Computed values

strained Si(001)-2x1:H (+1.5% in-plane, negative for compression), reaction Ge2H6(g) + H* → GeH3* + GeH4(g) (exchange with a surface group; the molecule's Ge atom gives one of its own H atoms to the leaving group, and takes the surface's) at a surface Si atom, 2.44 nm² surface cell by transition-state theory on ωB97M-V//r2SCAN+rVV10 (remark: not checked against measurements) -> log10[k(800 °C)/s⁻¹], starting from the adsorbed state 5.5, log10[k(1000 °C)/s⁻¹], starting from the adsorbed state 6.8
otherwise hydrogen-covered Si₀.₅Ge₀.₅(001)-(2×1) surface, reaction SiH2Cl2(g) → SiH2Cl* + Cl* (dissociative adsorption) at the two atoms of one dimer (bare Si and bare Si), 2.46 nm² surface cell by transition-state theory on rev-vdW-DF2//r2SCAN+rVV10 (remark: r2SCAN+rVV10 missed its lab check on barriers; one random arrangement of the alloy) -> log10[k(800 °C)/s⁻¹], starting from the adsorbed state 11.0, log10[k(1000 °C)/s⁻¹], starting from the adsorbed state 11.1
hydroxylated α-cristobalite SiO₂(101) with 4.9 single silanols per nm², reaction O-SiMe3* + NH3 → O-H* + SiMe3(NH2) (inhibitor's displacement; following O-H* + SiMe3(NMe2) → O-SiMe3* + HNMe2; the grafted Si is bonded to one O of the surface), 1.63 nm² surface cell by transition-state theory on r2SCAN+rVV10 (remark: not checked against measurements; a higher saddle may lie on the way) -> log10[k(300 °C)/s⁻¹], starting from the adsorbed state -3.6, log10[k(400 °C)/s⁻¹], starting from the adsorbed state -1.3